## copper cobalt indium sulfide (Cu11CoIn4S16) in P-4m2, No. 115, wavelength: 555, thickness: 200
r²SCAN+rVV10 results
yellowness b*: -10
chroma C*: 11
share of sunlight that a flat surface absorbs: 61 %
transmittance of daylight through a film 200 nm thick: 10 %
width of the hyperbolic range of photon energy: 0.00 eV
contrast of the reflectance between polarisations at 555 nm: 2 points